First-principles data

RuAsSe [P21/c], (110) surface, 8.2 Å film by GGA-PBEsol -> electron affinity χ 4.8 eV
cubic Sc2Pd [Fd-3m], substitutional Co on the Pd site (Co_Pd), 1 in 8 by SOGGA (remark: doubtful: it includes the strain energy of another functional's geometry) -> ΔE_sub 1.2 eV
orthorhombic YCoAl2 (001) surface [Cmcm], 3.5 Å film by WC (remark: doubtful) -> N(E) within ~0.2 eV of EF 0.982 states/eV per atom
D022 TiAl3 [I4/mmm], In substituting for Ti, 1 in 16 by HSE -> ΔE_sub 3.1 eV